Calculations on ReO3Me adsorbed on α-cristobalite SiO2(101) with 4.9 single silanols per nm² (coverage 0.61 per nm², intact) with r2SCAN+rVV10 yield a shortest bond from adsorbate Re to surface O of 2.81 Å, a shortest hydrogen bond (O-H···O, from the surface's H to the acceptor) of 1.88 Å, a largest change in Re-O bond length on adsorption of 0.026 Å, a largest change in C-H bond length on adsorption of -0.004 Å and a largest change in Re-C bond length on adsorption of 0.003 Å.